compound  symmetry  system  theory  remark  phonon frequency (below which 50% of the heat is carried) [THz]  phonon mean free path (below which 50% of the heat is carried) [nm]
zinc blende InAs  #216  Ga atom occupying an In lattice site, charge state 0, defect concentration 1×10²⁰ cm⁻³, T = 300 K, within the RTA  PBEsol (partly with r2SCAN force constants) + T-matrix and Boltzmann transport  the same calculation in r2SCAN missed its lab check; the host's gap nearly or wholly closes in this functional  0.95  340
4H-SiC  #186  Sb atom occupying a Si lattice site, 4H, hex. Si site, net charge +1, 1E+20 defects/cc, 300 K, relaxation-time approx., excl. free-carrier scattering  PBEsol (partly with r2SCAN force constants) + T-matrix and Boltzmann transport  the same calculation in r2SCAN missed its lab check on dopants that give free carriers; the defect's scattering is probably a little low; from a small supercell, whose images affect the defect strongly  2.6  700
rutile SnO2  #136  Zn atom occupying a Sn lattice site, charge state -2, free-carrier scattering neglected, defect concentration 1 × 10²⁰ cm⁻³, T = 300 K, RTA  r2SCAN + T-matrix and Boltzmann transport  this method missed its lab check on dopants that give free carriers; the defect's scattering is probably a little low; the change in the bonds probably reaches beyond the atoms calculated  2.8  81
magnesium oxide MgO  #225  B atom occupying a Mg lattice site, uncharged, unpaired electrons: 1, B shifted off its ideal site, 1E20 defects per cm³, temperature 300 K, relaxation-time approx.  PBEsol (partly with r2SCAN force constants) + T-matrix and Boltzmann transport  the same calculation in r2SCAN missed its lab check; leaves out scattering by the defect's spin or reorientation  5.3  30
cubic GaAs  -  Ta atom occupying a Ga lattice site, RTA at 300 K, 1×10^20 uncharged defects per cm³, each with 2 unpaired electrons  HSE06 (partly with r2SCAN force constants) + T-matrix and Boltzmann transport  the same calculation in r2SCAN missed its lab check; leaves out scattering by the defect's spin or reorientation; from a small supercell, whose images affect the defect strongly  1.5  120
sapphire (Al2O3)  -  C atom occupying an O lattice site, charge state -2, free-carrier scattering neglected, defect concentration 1 × 10²⁰ cm⁻³, T = 300 K, RTA  HSE06 (partly with r2SCAN force constants) + T-matrix and Boltzmann transport  the same calculation in r2SCAN missed its lab check on dopants that give free carriers; the defect's scattering is probably a little low; the change in the bonds probably reaches beyond the atoms calculated  4.4  63
wurtzite AlN  -  Ru atom occupying an Al lattice site, charge state +1, free-carrier scattering neglected, defect concentration 1 × 10²⁰ cm⁻³, T = 300 K, RTA  r2SCAN + T-matrix and Boltzmann transport  this method missed its lab check on dopants that give free carriers; the defect's scattering is probably a little low  6.1  71
diamond-cubic Ge  -  interstitial C atom, net charge +1, 1 unpaired e⁻, 1E20 defects/cc, temperature 300 K, relaxation-time approx., free-carrier scattering omitted  HSE06 (partly with r2SCAN force constants) + T-matrix and Boltzmann transport  the same calculation in r2SCAN missed its lab check on dopants that give free carriers; leaves out scattering by the defect's spin or reorientation; rough, as its electronic state depends on the k-points  0.98  900
BN  #216  interstitial Al atom, charge state +3, free-carrier scattering neglected, defect concentration 1 × 10²⁰ cm⁻³, T = 300 K, RTA  HSE06 (partly with r2SCAN force constants) + T-matrix and Boltzmann transport  the same calculation in r2SCAN missed its lab check on dopants that give free carriers; the defect's scattering is probably a little low  4.8  980
β-Ga2O3  #12  V_Ga, Ga_oct site, q = -3, 1×10²⁰ defects cm⁻³, T = 300 K, RTA without phonon-electron scattering  PBEsol (partly with r2SCAN force constants) + T-matrix and Boltzmann transport  the same calculation in r2SCAN missed its lab check on dopants that give free carriers; the defect's scattering is probably a little low; a lower structure may have been missed; this charge state may not be the stable one  1.9  69
beta-Si3N4  -  C atom occupying a N lattice site, N(2c) site on the C3 axis, q = -1, no phonon–carrier scattering, n_def = 1×10²⁰ cm⁻³, T = 300 K, BTE-RTA  PBEsol (partly with r2SCAN force constants) + T-matrix and Boltzmann transport  the same calculation in r2SCAN missed its lab check on dopants that give free carriers; the defect's scattering is probably a little low; the change in the bonds probably reaches beyond the atoms calculated; this method makes the pure crystal's conductivity far too high  4.5  220
bixbyite In2O3  Ia-3  Sr on In's site, S6-symmetric In site, charge -1, no free-carrier scattering, 1e20 defects/cm³, 300 K, relaxation-time approximation  r2SCAN + T-matrix and Boltzmann transport  this method missed its lab check on dopants that give free carriers; the defect's scattering is probably a little low  1.4  130
diamond cubic Si  -  substitutional Al dopant, charge state -1, free-carrier scattering neglected, defect concentration 1 × 10²⁰ cm⁻³, T = 300 K, RTA  HSE06 (partly with r2SCAN force constants) + T-matrix and Boltzmann transport  the same calculation in r2SCAN missed its lab check on dopants that give free carriers  2.3  820
diamond (C)  -  interstitial Mo atom, charge state 0, defect concentration 1×10²⁰ cm⁻³, T = 300 K, within the RTA  r2SCAN + T-matrix and Boltzmann transport  this method missed its lab check  9.0  170
zinc indium gallium oxide ZnInGaO4  #160  Er atom occupying a Ga lattice site, chemically ordered cell with 1 × 10²⁰ neutral defects per cm³, at 300 K within the relaxation time approximation  r2SCAN + T-matrix and Boltzmann transport  this method missed its lab check; the real, disordered material conducts heat much less well  1.4  230
monoclinic HfO2  P21/c  V on Hf's site, charge +1, no free-carrier scattering, 1e20 defects/cm³, 300 K, relaxation-time approximation  r2SCAN + T-matrix and Boltzmann transport  this method missed its lab check on dopants that give free carriers; the defect's scattering is probably a little low; the host's anharmonic force constants fit less well than usual  2.1  36